Relaxed structures from a DFT study of one Sr atom on free-standing monolayer 1H-MoSe2 with one Se vacancy in the upper face

They can include metastable forms and reference structures, such as a clean host or a free molecule. Learned potentials proposed many of the starting structures, and made any amorphous part.

A slab (Mo27Se53Sr), relaxed in r2SCAN+rVV10:
81
Lattice="14.8664 8.5831 0 -14.8664 8.5831 0 0 0 17" pbc="T T F"
Se -14.847 8.572 6.306
Se -1.64 2.884 6.397
Se 1.679 2.885 6.396
Se -11.511 8.561 6.398
Se 11.55 8.561 6.398
Se -1.658 14.269 6.396
Se 1.696 14.269 6.397
Se -4.938 2.85 6.48
Se -9.873 5.699 6.468
Se -6.581 5.71 6.493
Se -3.289 5.714 6.487
Se 0.019 5.734 6.467
Se 3.326 5.714 6.487
Se 6.618 5.709 6.492
Se -8.237 8.573 6.487
Se -4.937 8.572 6.502
Se -1.637 8.579 6.493
Se 1.674 8.579 6.493
Se 4.974 8.572 6.502
Se 8.274 8.573 6.486
Se -9.891 11.433 6.481
Se -6.594 11.426 6.493
Se -3.286 11.428 6.486
Se 0.019 11.43 6.48
Se 3.323 11.428 6.487
Se 6.631 11.426 6.493
Se -4.957 14.282 6.466
Mo -1.604 0.928 7.967
Mo -13.223 9.512 7.967
Mo 0.018 15.277 7.967
Mo -6.583 3.8 8.148
Mo -3.272 3.787 8.123
Mo 0.019 3.793 8.081
Mo 3.309 3.788 8.124
Mo -8.242 6.664 8.141
Mo -1.632 6.664 8.141
Mo 1.67 6.664 8.141
Mo 8.28 6.663 8.14
Mo -9.914 9.522 8.124
Mo 0.018 9.531 8.148
Mo 9.951 9.522 8.123
Mo -8.246 12.384 8.148
Mo -4.937 12.388 8.14
Mo -1.625 12.405 8.123
Mo 1.663 12.405 8.123
Mo 4.974 12.387 8.141
Mo -3.275 15.251 8.08
Mo 3.312 15.252 8.081
Mo -4.933 6.66 8.155
Mo 4.97 6.661 8.155
Mo -6.595 9.524 8.156
Mo -3.284 9.531 8.155
Mo 3.321 9.531 8.156
Mo 6.632 9.523 8.155
Se -1.574 2.758 9.735
Se 1.611 2.759 9.735
Se -11.655 8.567 9.734
Se 11.692 8.566 9.733
Se -1.583 14.39 9.734
Se 1.619 14.389 9.735
Se -4.917 2.838 9.788
Se -9.92 5.726 9.774
Se -6.592 5.709 9.806
Se -3.271 5.686 9.797
Se 0.018 5.68 9.774
Se 3.309 5.687 9.797
Se 6.63 5.709 9.806
Se -8.269 8.572 9.797
Se -4.937 8.572 9.812
Se -1.63 8.569 9.806
Se 1.667 8.569 9.807
Se 4.975 8.572 9.812
Se 8.307 8.571 9.796
Se -9.912 11.422 9.789
Se -6.588 11.437 9.806
Se 6.626 11.436 9.806
Se -3.271 11.456 9.796
Se 0.018 11.454 9.788
Se 3.308 11.456 9.797
Se -4.91 14.309 9.773
Sr 0.017 17.153 10.694

A slab (Mo27Se53Sr), relaxed in r2SCAN+rVV10:
81
Lattice="14.8664 8.5831 0 -14.8664 8.5831 0 0 0 17" pbc="T T F"
Sr -0.002 15.222 5.744
Se -0.001 0.078 7.775
Se -1.673 2.9 7.846
Se 1.67 2.9 7.846
Se -11.51 8.594 7.822
Se 11.507 8.593 7.822
Se -1.743 14.257 7.828
Se 1.741 14.258 7.828
Se -4.966 2.871 7.916
Se 4.963 2.871 7.916
Se -9.859 5.714 7.9
Se -6.587 5.721 7.934
Se -3.305 5.73 7.927
Se -0.001 5.735 7.911
Se 3.303 5.73 7.927
Se 6.584 5.721 7.934
Se 9.856 5.713 7.9
Se -8.234 8.583 7.921
Se -4.954 8.577 7.943
Se -1.659 8.578 7.931
Se 1.656 8.578 7.93
Se 4.951 8.577 7.943
Se 8.231 8.583 7.921
Se -6.615 11.439 7.933
Se -3.326 11.419 7.916
Se -0.001 11.423 7.893
Se 3.324 11.419 7.916
Se 6.612 11.439 7.933
Mo -13.206 9.52 9.415
Mo 13.204 9.52 9.415
Mo -0.001 15.285 9.363
Mo -0.001 3.796 9.528
Mo -11.54 6.702 9.505
Mo 11.538 6.702 9.505
Mo -9.916 9.532 9.548
Mo 9.914 9.532 9.548
Mo -1.65 12.398 9.534
Mo 1.648 12.398 9.534
Mo -6.604 3.814 9.588
Mo -3.295 3.805 9.56
Mo 3.293 3.806 9.56
Mo 6.602 3.814 9.588
Mo -8.245 6.676 9.579
Mo -4.945 6.672 9.6
Mo -1.649 6.672 9.583
Mo 1.647 6.672 9.583
Mo 4.943 6.672 9.599
Mo 8.243 6.676 9.579
Mo -6.605 9.537 9.595
Mo -3.302 9.539 9.592
Mo -0.001 9.541 9.573
Mo 3.3 9.539 9.592
Mo 6.603 9.537 9.595
Mo -4.957 12.404 9.575
Mo 4.955 12.404 9.574
Se -1.594 14.416 11.117
Se 1.591 14.416 11.116
Se -1.605 2.754 11.166
Se 1.603 2.754 11.166
Se -9.935 5.747 11.21
Se -3.285 5.693 11.243
Se -0.001 5.68 11.221
Se 3.283 5.693 11.243
Se 9.933 5.747 11.21
Se -11.653 8.586 11.164
Se -8.282 8.586 11.235
Se -1.643 8.583 11.243
Se 1.641 8.583 11.243
Se 8.28 8.586 11.235
Se 11.651 8.586 11.165
Se -9.934 11.426 11.223
Se 9.932 11.426 11.223
Se -6.605 11.452 11.245
Se -3.282 11.475 11.228
Se -0.001 11.479 11.207
Se 3.28 11.475 11.227
Se 6.602 11.452 11.245
Se -6.605 5.719 11.251
Se 6.602 5.719 11.251
Se -4.95 8.584 11.256
Se 4.948 8.585 11.256

A slab (Mo27Se53Sr), relaxed in r2SCAN+rVV10:
81
Lattice="14.8664 8.5831 0 -14.8664 8.5831 0 0 0 17" pbc="T T F"
Sr 13.205 7.629 5.775
Se 0.093 0.055 7.734
Se -1.655 2.913 7.781
Se 1.69 2.914 7.805
Se 9.86 5.695 7.844
Se -11.498 8.592 7.805
Se 11.457 8.622 7.788
Se -1.673 14.199 7.786
Se 1.695 14.279 7.781
Se -4.981 2.89 7.872
Se 4.966 2.868 7.887
Se -9.883 5.717 7.872
Se -6.603 5.727 7.902
Se -3.307 5.733 7.889
Se 3.309 5.74 7.895
Se 6.584 5.722 7.898
Se 0.008 5.75 7.872
Se -8.241 8.581 7.895
Se -4.959 8.57 7.911
Se -1.654 8.579 7.9
Se 1.657 8.587 7.902
Se 4.941 8.589 7.911
Se 8.208 8.589 7.878
Se -6.62 11.427 7.897
Se -3.325 11.401 7.878
Se 0.011 11.41 7.872
Se 3.31 11.438 7.889
Se 6.6 11.447 7.9
Mo -1.629 0.949 9.338
Mo 0.007 15.284 9.338
Mo 1.67 0.965 9.387
Mo 11.554 6.673 9.436
Mo -3.291 3.797 9.508
Mo 0.01 3.804 9.478
Mo 3.3 3.816 9.528
Mo -11.567 6.692 9.478
Mo -1.647 6.669 9.546
Mo 8.253 6.679 9.53
Mo -9.912 9.535 9.528
Mo 9.888 9.549 9.504
Mo -4.957 12.394 9.53
Mo -1.654 12.376 9.503
Mo 1.642 12.42 9.508
Mo 4.95 12.408 9.546
Mo -6.61 3.818 9.552
Mo 6.606 3.815 9.553
Mo -8.258 6.677 9.552
Mo -4.95 6.665 9.565
Mo 1.652 6.678 9.552
Mo 4.948 6.681 9.566
Mo -6.607 9.531 9.566
Mo -3.305 9.529 9.56
Mo 0.001 9.536 9.552
Mo 3.296 9.549 9.565
Mo 6.598 9.541 9.56
Se -1.59 2.741 11.104
Se 1.608 2.776 11.136
Se -11.658 8.59 11.136
Se 11.667 8.583 11.075
Se -1.601 14.4 11.074
Se 1.578 14.421 11.105
Se -4.932 2.846 11.182
Se 4.938 2.852 11.196
Se -9.949 5.748 11.182
Se -6.611 5.718 11.218
Se -3.283 5.68 11.2
Se 0.002 5.678 11.181
Se 3.291 5.703 11.212
Se 6.615 5.726 11.21
Se 9.95 5.746 11.152
Se -8.282 8.584 11.212
Se -4.952 8.575 11.225
Se -1.647 8.574 11.214
Se 1.645 8.584 11.219
Se 4.947 8.592 11.225
Se 8.28 8.587 11.195
Se -6.6 11.451 11.21
Se -3.291 11.464 11.195
Se -0.003 11.475 11.182
Se 3.276 11.485 11.2
Se 6.6 11.455 11.214

A slab (Mo27Se53Sr), relaxed in r2SCAN+rVV10:
81
Lattice="14.8664 8.5831 0 -14.8664 8.5831 0 0 0 17" pbc="T T F"
Sr -13.207 7.628 5.775
Se -0.095 0.053 7.733
Se -1.693 2.913 7.805
Se 1.653 2.912 7.781
Se -9.862 5.694 7.844
Se -11.459 8.621 7.788
Se 11.496 8.591 7.805
Se 1.67 14.197 7.786
Se -1.697 14.277 7.781
Se -4.968 2.867 7.887
Se 4.979 2.889 7.872
Se -6.586 5.721 7.897
Se -3.311 5.739 7.895
Se -0.01 5.749 7.872
Se 3.304 5.732 7.889
Se 6.6 5.726 7.902
Se 9.881 5.716 7.872
Se -8.211 8.587 7.878
Se -4.943 8.588 7.911
Se -1.659 8.585 7.902
Se 1.652 8.577 7.9
Se 4.956 8.569 7.911
Se 8.239 8.58 7.894
Se -6.603 11.445 7.9
Se -3.312 11.437 7.889
Se -0.014 11.409 7.872
Se 3.323 11.4 7.878
Se 6.618 11.425 7.897
Mo 1.627 0.948 9.338
Mo -0.009 15.283 9.338
Mo -1.672 0.964 9.387
Mo -11.556 6.672 9.436
Mo -3.302 3.815 9.528
Mo -0.013 3.803 9.477
Mo 3.289 3.796 9.508
Mo -8.255 6.678 9.53
Mo 1.645 6.668 9.546
Mo 11.565 6.691 9.478
Mo -9.89 9.548 9.504
Mo 9.91 9.534 9.528
Mo -4.953 12.407 9.546
Mo -1.645 12.419 9.508
Mo 1.652 12.375 9.503
Mo 4.955 12.392 9.53
Mo -6.608 3.814 9.553
Mo 6.608 3.817 9.552
Mo -4.95 6.68 9.565
Mo -1.654 6.677 9.552
Mo 4.948 6.664 9.565
Mo 8.256 6.676 9.552
Mo -6.6 9.54 9.56
Mo -3.298 9.548 9.565
Mo -0.003 9.534 9.552
Mo 3.303 9.528 9.56
Mo 6.605 9.529 9.565
Se 1.588 2.74 11.104
Se -1.61 2.775 11.135
Se -11.67 8.581 11.075
Se 11.656 8.589 11.136
Se -1.58 14.42 11.104
Se 1.599 14.399 11.074
Se 4.93 2.845 11.182
Se -4.94 2.851 11.196
Se -9.952 5.745 11.152
Se -6.617 5.725 11.209
Se -3.293 5.702 11.212
Se -0.004 5.677 11.181
Se 3.281 5.679 11.2
Se 6.609 5.717 11.218
Se 9.946 5.747 11.182
Se -8.282 8.585 11.195
Se -4.95 8.591 11.225
Se -1.647 8.583 11.219
Se 1.645 8.573 11.214
Se 4.95 8.573 11.225
Se 8.28 8.583 11.212
Se -6.602 11.454 11.214
Se -3.278 11.484 11.2
Se 0.001 11.474 11.182
Se 3.289 11.463 11.194
Se 6.598 11.45 11.209
